Within LDA on r2SCAN+rVV10 geometries, an unsupported (100) nanosheet comprising 6 cationic layers of orthorhombic Pca21-ZrO2 (polarization along c, 1×2 supercell of 51 Å², unpassivated, 1 La on Zr sites and 1 F on O sites, dopants in the first subsurface cation layer) (remark: the same calculation in r2SCAN+rVV10 missed its lab check) is found to have an energy of segregation from the slab's innermost layers (negative when energetically favourable) of -0.648 eV per La.